DFT results

| Formula | Space group | System | Method | Result |
|---|---|---|---|---|
| orthorhombic WMo2 | No. 65 | - | GGA-PBEsol | average DOS within approximately ±0.2 eV of the Fermi level 0.549 states/eV per atom; orientationally averaged unscreened plasma frequency 7.855 eV; directionally averaged resistivity–mean free path product 6.784 10⁻¹⁶ Ω m² |
| cubic Ba3InO | No. 221 | (001) biaxial strain, ε = +2% | HSE06 | average DOS within approximately ±0.2 eV of the Fermi level 0.838 states/eV per atom |
| tetragonal HfTaAg | No. 129 | - | LDA (VWN) | average DOS within approximately ±0.2 eV of the Fermi level 0.854 states/eV per atom |
| tetragonal TiNbAu | No. 129 | under 16 GPa pressure | r²SCAN | average DOS within approximately ±0.2 eV of the Fermi level 0.824 states/eV per atom |
| SrLaYAg | P4mm | on the lattice of CaLaYAg | WC | average DOS within approximately ±0.2 eV of the Fermi level 1.030 states/eV per atom |
| L10 FePt | P4/mmm | at 12 GPa | GW (G0W0 from PBEsol) | average DOS within approximately ±0.2 eV of the Fermi level 0.646 states/eV per atom; DOS spin polarization near EF -46.12 % |
| tetragonal Ti3Mo5 | No. 115 | - | r2SCAN+SOC | average DOS within approximately ±0.2 eV of the Fermi level 1.136 states/eV per atom |
| CuAg3 | P-6m2 | - | rSCAN | average DOS within approximately ±0.2 eV of the Fermi level 0.279 states/eV per atom |